{"compound": "Zr2Ge", "space_group": "I4/mcm", "method": "DFT-PBEsol", "intrinsic resistivity at 300 K [μΩ·cm]": 20}
{"compound": "HoNiP", "space_group": "P63/mmc", "method": "DFT-r2SCAN", "intrinsic resistivity at 300 K [μΩ·cm]": 29}
{"compound": "Al5Au3Y2", "space_group": "Cmc21", "method": "DFT-r2SCAN", "intrinsic resistivity at 300 K [μΩ·cm]": 32}
{"compound": "Zr6AlN4", "space_group": "Cmcm", "method": "DFT-r2SCAN", "intrinsic resistivity at 300 K [μΩ·cm]": 67}
{"compound": "Sn9Ga2Dy5", "space_group": "Immm", "method": "DFT-r2SCAN", "intrinsic resistivity at 300 K [μΩ·cm]": 37}
{"compound": "NiHoC2", "space_group": "Amm2", "method": "DFT-r2SCAN", "intrinsic resistivity at 300 K [μΩ·cm]": 73}
{"compound": "RuRh3Be16Al4", "space_group": "P-43m", "method": "DFT-PBEsol", "intrinsic resistivity at 300 K [μΩ·cm]": 17}
{"compound": "HfScN2", "space_group": "Pmmn", "method": "DFT-r2SCAN", "intrinsic resistivity at 300 K [μΩ·cm]": 12}
{"compound": "Au2K", "space_group": "Fd-3m", "method": "DFT-r2SCAN", "intrinsic resistivity at 300 K [μΩ·cm]": 23}
{"compound": "Os4ReHf5", "space_group": "R-3m", "method": "DFT-r2SCAN", "intrinsic resistivity at 300 K [μΩ·cm]": 4}
{"compound": "BeNiP", "space_group": "F-43m", "method": "DFT-r2SCAN", "intrinsic resistivity at 300 K [μΩ·cm]": 19}
{"compound": "Hf2TlC", "space_group": "P63/mmc", "method": "DFT-r2SCAN", "intrinsic resistivity at 300 K [μΩ·cm]": 12}